First-principles data

a-InGaZnO4 obtained at a quenching rate of 3 K ps⁻¹, Zn atom (bonded to 4 O; 3.04 Å from the defect) at interstitial H (charge -1; as H on metal; nearest metals In at 1.8 Å, Ga at 2.7 Å, Zn at 2.9 Å, Ga at 2.9 Å and In at 2.9 Å) by LAK on r2SCAN geometries (remark: such values missed their lab check; a learned potential made the glass; usually not the lowest form at this charge; includes a lasting rearrangement of the glass) → ⁶⁷Zn NMR quadrupolar coupling parameter C_Q 21.7 MHz